Calculated properties

otherwise clean Si$_{0.75}$Ge$_{0.25}$(001) in its 2×1 reconstruction, reaction Cl* + H* → HCl(g) (recombinative desorption) at neighbouring atoms of two dimers in one row (Si-Cl and Si-H), 2.41 nm² cell; RPBE//r2SCAN+rVV10 (remark: r2SCAN+rVV10 missed its lab check on barriers; no saddle was found; one random arrangement of the alloy); activation energy E$_{a}$ 2.09 eV
sublimation 1/2 Cu2(C11H23N2O)2(s) → CuC11H23N2O(g) (C11H23N2O has SMILES CC(C)N=C([N-]C(C)C)OC(C)(C)C), molecular crystal, space group Pbca, 4 formula units per primitive cell; r2SCAN+rVV10//rev-vdW-DF2 (remark: the same calculation in rev-vdW-DF2 missed its lab check on differences between like compounds); vibrationless sublimation energy Δ$_{sub}$E at 0 K 332.8 kJ/mol; sublimation enthalpy ΔH$_{sub}$ at 298 K 325.8 kJ/mol
Si(100)-p(2×2) (clean, buckled dimers), surface Si atom (bonded to 3 Si, and to C of the adsorbate; 0.3 Å below the adsorbate-free surface's top heavy atom) beside reacted BMe3 (split into C2H6B (on Si) and CH3 (on Si)), coverage 0.85 per nm²; r2SCAN ΔSCF on r2SCAN+rVV10 geometries (remark: its lab check passed, but had no case like this; other products may be lower); Si 2p3/2 BE (vs. E$_{vac}$ of the adsorbate-free surface, one-point calibration to experiment) 104.35 eV; Si 2p3/2 core-level shift with respect to the substrate line 0.11 eV; initial-state part of BE(Si 2p3/2) − BE(substrate Si 2p3/2) -0.11 eV; final-state term of ΔE$_{B}$(Si 2p3/2) relative to the substrate peak 0.22 eV
aqueous conversion of [CdF3(H2O)2]⁻ (distorted trigonal bipyramidal, singlet) to [CdF3(H2O)4]⁻ (pentagonal bipyramidal, singlet), balanced by liquid water; ωB97M-V/SMD//B3LYP-D4 with no outer waters (remark: not checked against measurements); change in standard Gibbs free energy at 25 °C 13.5 kJ/mol
a-SiO$_{2}$ slab with 4.1 surface OH per nm², reaction C3H9OSi* + H* → C3H10OSi at a full inhibitor layer of (dimethylamino)trimethylsilane (bound by SiMe3(NMe2) + H* → SiC3H9* + C2H7N; 2.8 per nm²), 1.45 nm² cell; rev-vdW-DF2//r2SCAN+rVV10 (remark: r2SCAN+rVV10 missed its lab check on layers' densities and losses; a lower path may exist; an unconfirmed saddle; one patch of a glass that a learned potential made; the slab has a lower form); reaction barrier 1.39 eV
isolated neutral Be–Mg atom pair, lowest electronic state found, positive if the Mg end is positive; scalar-relativistic r2SCAN; dipole moment with the atoms 0.6 Å apart 3.00 D; dipole moment with the atoms 0.7 Å apart 2.77 D; dipole moment with the atoms 0.8 Å apart 2.34 D; dipole moment with the atoms 0.9 Å apart 1.99 D; dipole moment with the atoms 1 Å apart 1.76 D; dipole moment with the atoms 1.1 Å apart 1.62 D
dissociative electron ionisation of an isolated CH$_{2}$=NH molecule into HCNH⁺, atomic hydrogen and 2 outgoing electrons, parent molecule: methanimine; CCSD(T)//ωB97X-D3(BJ); thermodynamic threshold (T = 0 K) 11.08 eV
amorphous mixed oxide of indium, gallium and zinc in the atomic proportions 1:2:1, O atom (bonded to 1 In and 2 Ga; 3.41 Å from the defect) at interstitial H (charge -1; as a hydroxyl; nearest metals Ga at 2.5 Å, Ga at 2.6 Å, Zn at 2.6 Å, In at 2.8 Å and Ga at 2.8 Å); DFT (r2SCAN) (remark: such values missed their lab check; a learned potential made the glass; it may ionize in a larger cell; metals trap two of the electrons, and in HSE06 such forms are almost never as stable as charge +1); NQCC C_Q for ¹⁷O -3.92 MHz; electric field gradient asymmetry parameter 0.29
Ir [Fm$\bar{3}$m, #225], N in an interstitial position, under 1 bar each of NH3 and H2, if no compound forms; RPBE on rescaled r2SCAN geometries (remark: the same calculation in r2SCAN missed its lab check on heats of solution); log₁₀ solubility of N (N/host atomic ratio) at 100 °C -48.4; log₁₀ solubility of N (N/host atomic ratio) at 400 °C -26.3; log₁₀ solubility of N (N/host atomic ratio) at 800 °C -15.9
BMe3 adsorbed on hydroxylated monoclinic ZrO2(-111), with 4.5 bridging OH per nm², coverage 0.75 per nm², intact; r2SCAN+rVV10 (remark: not checked against measurements; a bond of the surface opens); adsorbate binding energy E$_{b}$ (more negative = stronger binding) -1.07 eV
thiophene adsorbed on bare RuO2(110), coverage 0.85 per nm², intact; vdW-DF2 (remark: the same calculation in r2SCAN+rVV10 missed its lab check); adsorbate binding energy E$_{b}$ (more negative = stronger binding) -1.14 eV
Ge–Si bond cleavage in GeH$_{2}$(SiH$_{3}$)-SiH$_{3}$ (a cluster model of SiGe) by aqueous F⁻ in the presence of NH$_{4}$⁺, 3 further explicit waters, etchant at 1 mol/L, its parts already together, direct path with no adduct; ωB97M-V/SMD//B3LYP-D4 (remark: this method missed its lab check; ωB97M-V's barriers for Ge and SiGe are far above those from measured etch rates); gas-phase electronic contribution to the activation free energy at 25 °C 142.3 kJ/mol; continuum solvation contribution to the Gibbs energy of activation at 25 °C -17.2 kJ/mol; ZPE contribution to ΔG‡ at 25 °C -7.8 kJ/mol; thermal enthalpy term in the activation free energy at 25 °C 1.1 kJ/mol; entropy correction (-TΔS) to the Gibbs activation energy at 25 °C 50.4 kJ/mol
CuCl(110) surface, ligand transfer Cl* + Hacac → acac* + HCl, which hands acac to a top Cu atom (originally bonded to 3 Cl), 1.60 nm² cell; rev-vdW-DF2//r2SCAN+rVV10 (remark: not checked against measurements; the whole slab distorted, so it may not be the real surface); pre-reaction adsorption energy, negative for a bound state -0.70 eV; ΔE from separated reactants to adsorbed products, prior to desorption 0.74 eV; reaction energy from the separated reactants to the separated products, in the surface's lowest form found 0.75 eV
Ta [Im-3m], interstitial O, in the lowest form on its migration path; DFT (r2SCAN) (remark: the same calculation in PBEsol missed its lab check); relaxation volume 6.4 Å³
P in place of one Ta atom 1.3 Å below the Al-terminated Al3Ta(110) surface, P relaxes off the site; rev-vdW-DF2; P height above the topmost atoms of the clean surface 0.21 Å; P offset from the lattice site 1.60 Å; nearest-neighbor P–Al distance 2.44 Å; Bader effective charge of P -1.70 e; maximum atomic displacement d$_{max}$ in the host 0.27 Å
third intermediate in the aqueous cleavage of the Sb-O bond of Sb(OH)2-OSb(OH)2 (a cluster model of the native oxide of a III-V compound of Sb) by acid hydrolysis with H3O⁺, 3 further explicit waters, etchant at 1 mol/L, associative path; at this point: adduct; ωB97M-V/SMD//B3LYP-D4; Sb-O WBO (bond to leaving group) 0.17; IAO charge on the central Sb atom 1.63 e; leaving O atom charge (IAO) -0.87 e